First-principles data

At the HSE06 level, Li on C's site in C (space group Fd-3m) (charge 0, spin 3/2, about C3v symmetry, nucleus: C with 4 C at 1.53 to 1.55 Å, 5.3 Å from the atom with the most spin, mean of 3 alike) shows a principal ¹³C hyperfine coupling constant of smallest magnitude of 6.57 MHz, a ¹³C hyperfine tensor eigenvalue with the second-largest absolute value of 6.67 MHz, a ¹³C hyperfine principal value Azz (largest in magnitude) of 11.5 MHz and a core spin-polarisation contribution to the ¹³C Fermi contact term of -1.54 MHz.
According to HSE06, F on C's site next to Sc on Si's site in 4H-SiC (space group P63mc) (4H polytype, charge +1, spin 1/2, on the hexagonal site of C and the quasi-cubic site of Si, about Cs symmetry, nucleus: C with 4 Si at 1.85 to 1.91 Å and 1 Sc at 2.94 Å, 1.85 Å from the atom with the most spin) has a principal ¹³C hyperfine coupling constant of smallest magnitude of 21.0 MHz, a ¹³C hyperfine tensor eigenvalue with the second-largest absolute value of 21.5 MHz, a ¹³C hyperfine principal value Azz (largest in magnitude) of 43.0 MHz and a core spin-polarisation contribution to the ¹³C Fermi contact term of -6.56 MHz.